Computed values

r²SCAN run on Al2MnSe2S2 (No. 5) finished: field gradient Vzz (S) = -7.26 ×10²¹ V/m², field gradient's asymmetry (S) = 0.55, quadrupole coupling size (S) = 12.2 MHz, highest NQR line (S) = 6.39 MHz